formula	symmetry	functional	atomic volume [A^3/atom]
Gd2CuPtAl8Ge4	C2/m	HSE06	19.3
InSiO3	P-31m	PBEsol	13.6
CoAuSn	I4/mmm	r2SCAN	17.1
Zn3STe2	C222	PBEsol	22.4